PBEsol run on K2NaBiF6 (P4/mmm), at 1.5 gigapascals finished: cell volume per atom = 18 Å³/atom
LDA run on Sn2SbCl (P-6m2) (remark: doubtful: it includes the strain energy of another functional's geometry) finished: ΔHf = -0.3 eV atom⁻¹
r²SCAN run on TaNbAsP (Cm) finished: unit-cell edge length a = 12.08 Å, lattice parameter b = 3.392 Å, lattice constant c = 10.15 Å, volumetric mass density = 9.472 g cm⁻³, average nearest-neighbor distance = 2.557 Å, angle between the a and c axes of the conventional cell = 106.3 deg
PBEsol run on HfZr3O8 (Cmmm) (remark: doubtful) finished: harmonic mean of the directional hole effective masses = 0.704 mₑ
MACE-MPA-0 (machine-learned potential) run on Mg6ZnS7 (R-3m), -1.5% uniaxial strain along [0001] finished: cell volume per atom = 17 Å³/atom
MACE-MPA-0 (machine-learned potential) run on Cd3Ga2O6 (R3m) finished: cell volume per atom = 14 Å³/atom
PBE run on SbAl5P3As3 (Cm) finished: volumetric mass density = 3.487 g cm⁻³, average nearest-neighbor distance = 2.433 Å, unit-cell edge length a = 20.41 Å, lattice parameter b = 3.971 Å, lattice constant c = 6.881 Å, angle between the a and c axes of the conventional cell = 101.2 deg
PBEsol run on KLiTa2O6 (R3) finished: cell volume per atom = 12 Å³/atom
PBE run on alpha-cristobalite SiO2 finished: ΔHf = -2.7 eV atom⁻¹ [lab value: formation enthalpy = -909.5 kJ/mol (α-cristobalite, 298 K)]
MEAM (force field) run on γ-TiAl, at 6 gigapascals finished: cell volume per atom = 16 Å³/atom
optB88-vdW run on double perovskite Cs2AgAsBr6 finished: modulus of rigidity (Hill average) = 12.15 GPa, Hill-averaged Young's modulus = 31.76 GPa, elastic constant C11 = 49.32 GPa, elastic constant C12 = 16.60 GPa, elastic constant C44 = 9.94 GPa
LDA (VWN) run on MnFePtNi5 (Immm) finished: net magnetic moment μ = 1.2 μ_B/atom
PBEsol run on GeSi4C5 (I-4m2), same cell size and shape as PbSi4C5 finished: average nearest-neighbor distance = 1.954 Å, avg. NN distance at the Ge site (4 neighbors) = 2.014 Å
rSCAN run on α-LiAlO2 (R-3m) finished: calculated energy gap = 7.6 eV
HSE06@PBE run on Al2Ga2P2AsSb (Cm), (100) plane strained biaxially by -1.5% finished: calculated energy gap = 1.2 eV
SevenNet-l3i5 (machine-learned potential) run on VTaNbC3 (P3m1) (remark: without LO-TO splitting) finished: highest phonon wavenumber at q = 0 (without LO–TO splitting) = 653 cm-1
PBEsol run on Ge2HfTiO6 (I4mm) finished: ΔHf = -2.3 eV atom⁻¹
optB88-vdW run on SnBiSbS4 (I-4m2), at 3 GPa finished: cell volume per atom = 25 Å³/atom
PBE run on Ge4SSe2Te (Cm) finished: harmonic mean of the directional hole effective masses = 0.397 mₑ
r²SCAN run on PbSn4S5 (I4/mmm), (001) plane strained biaxially by -0.75% finished: calculated energy gap = 0.0 eV
PBE run on TiNbB2 (P4/mmm) finished: cell volume per atom = 12 Å³/atom
PBE run on GeSi2N4 (Pm), (100) plane strained biaxially by +1.5% finished: harmonic mean of the directional hole effective masses = 1.157 mₑ, ΔE vs. the undeformed cell = 6.271 meV/atom, average in-plane stress (tensile positive) = 5.876 GPa
PBEsol run on Sr3GeSe (P3m1) finished: cell volume per atom = 34 Å³/atom
PBE run on SrIn2P2 (P6_3/mmc), uniaxially strained by +3% along [0001] finished: harmonic mean of the directional hole effective masses = 0.117 mₑ